Task: estimate the r2SCAN+rVV10 result for the reaction O-Ti(OiPr)3* + H2O → O-Ti(OH)(OiPr)2* + iPrOH (co-reactant's ligand exchange; following O-H* + Ti(OiPr)4 → O-Ti(OiPr)3* + iPrOH; the grafted Ti is bonded to two O and one OH of the surface) on monoclinic ZrO2(001) bearing 7.5 bridging OH per nm² (hydroxylated) (1.07 nm² cell) (remark: so low a frequency is only rough).
Answer: lower bound on the imaginary frequency of the transition state 117 cm^-1

Q: What does r2SCAN+rVV10 give for the etch step (*Cl)2(*O)2AlCl → the surface without it + AlCl3(g) (AlCl3 leaving; once the site has reacted with 3 HCl) on clean α-Al2O3(1-102) surface (1.22 nm² cell) (remark: the saddle covers only part of the step; so low a frequency is only rough)?
A: The lower bound on the imaginary frequency of the transition state is 37 cm^-1.

Task: estimate the r2SCAN+rVV10 result for the etch step (*O)3Si(OCH3) + HF(g) + H2O(g) → (*O)2SiF(OCH3) + *OH + H2O(g) (HF breaking the Si-O back bond, with H2O as the proton's relay) on α-cristobalite SiO2(101) with 4.9 OCH3 per nm² (1.63 nm² cell).
Answer: lower bound on the imaginary frequency of the transition state 309 cm^-1

Q: What does r2SCAN+rVV10 give for the reaction Si-H* + SiMe3(NHSiMe3) → Si-NHSiMe3* + SiHMe3 (ligand's swap with surface hydrogen) on Si(100)-2×1 slab with the dangling bond of every dimer atom saturated by one H (1.18 nm² cell) (remark: so low a frequency is only rough)?
A: The lower bound on the imaginary frequency of the transition state is 127 cm^-1.

Q: What does r2SCAN+rVV10 give for the etch step (*Ge)2GeF2 + HF(g) + HF(g) → (*Ge)GeF3 + *GeH + HF(g) (HF breaking the Ge-Ge back bond, with a second HF as the proton's relay; once the site has reacted with 1 HF) on H-Ge(100) surface (2×1, 1 H on each dimer atom) (1.28 nm² cell)?
A: The lower bound on the imaginary frequency of the transition state is 514 cm^-1.

Task: estimate the r2SCAN+rVV10 result for the etch step (*Ge)(*Si)SiF2 + HF(g) + H2O(g) → (*Ge)SiF3 + *SiH + H2O(g) (HF breaking the Si-Si back bond, with H2O as the proton's relay; once the site has reacted with 1 HF) on (100)-oriented Si0.5Ge0.5 with a 2×1 surface whose dimer atoms each carry one H (at the Si that starts bonded to F at 1.60, F at 1.61, Si at 2.35 and Ge at 2.39 Å, whose 2.35 Å bond breaks, 1.22 nm² cell) (remark: one random arrangement of the alloy; so low a frequency is only rough).
Answer: lower bound on the imaginary frequency of the transition state 136 cm^-1